Calculated properties

clean rutile GeO2(110), ordered monolayer of the amine C4H11N (R-NH2 → RNH2*, R = butyl), 2.8 molecules/nm², 1 per cell by rev-vdW-DF2 (remark: this kind of calculation missed its lab check; sensitive to the slab's thickness) → monolayer thickness (top atom of the uncoated surface to top atom of the molecules, excluding H) 3.1 Å
adsorbate-free anatase TiO2(101), ordered monolayer of the carboxylic acid C12H24O3 (R-COOH → RCOO* + H*, R = 11-hydroxyundecyl, H* on a surface anion), 2.58 molecules/nm², 1 per cell by rev-vdW-DF2 (remark: this kind of calculation missed its lab check) → monolayer thickness (top atom of the uncoated surface to top atom of the molecules, excluding H) 8.4 Å